First-principles data

Task: estimate the r2SCAN+rVV10 result for Sn3Se2Te in P-3m1.
Answer: V/N 28.4 Å^3/atom